Simulation summary

LiMn2(PO4)3 (P-1)
functional: r2SCAN+U
mean Bader effective charge QB of Li: 0.91 e
mean Bader effective charge QB of Mn: 2.16 e
mean Bader effective charge QB of P: 3.89 e
mean Bader effective charge QB of O: -1.41 e

PdRhO4 (P2_1/c)
functional: DFT (r2SCAN)
elastic constant C46: -57.0 GPa

BaCo3O6 (C2/m)
functional: r2SCAN+U
B/G: 2.12
longitudinal sound velocity: 6.03 km/s
transverse sound velocity: 3.25 km/s
mean sound velocity vm: 3.62 km/s
Debye temperature (ΘD): 462 K
minimum phonon thermal conductivity: 1.3 W/(m·K)

C18H28N2O2 (P-1)
functional: r2SCAN+rVV10
mean Bader effective charge QB of C: 0.17 e
mean Bader effective charge QB of H: 0.05 e
mean Bader effective charge QB of O: -1.21 e
mean Bader effective charge QB of N: -1.10 e